CuSnO2 in P4mm, #99, -2.4% (001) biaxial strain by PBE+D3(BJ) (remark: doubtful) => density of states within about 0.2 eV of the Fermi level 0.253 states/eV per atom, mean Fermi velocity 4.902 10⁵ m/s, energy relative to the unstrained cell 11.80 meV/atom, mean in-plane stress, positive in tension -5.348 GPa